Simulation summary

At the r2SCAN+D3(BJ) level, C4H6As10 (P21/c) shows a calculated density of 3.820 g/cm^3, an average distance from each atom to its closest neighbor of 1.687 Å, a lattice constant a of 3.991 Å, a length of lattice vector b of 15.59 Å, a length of lattice vector c of 11.25 Å and a conventional-cell β of 93.85 degrees.
At the DFT-r2SCAN level, the Au-Cu compound Au2Cu3 (C2/m) shows a calculated density of 13.80 g/cm^3, an average distance from each atom to its closest neighbor of 2.621 Å, a lattice constant a of 8.515 Å, a length of lattice vector b of 3.812 Å, a length of lattice vector c of 6.033 Å and a conventional-cell β of 134.1 degrees.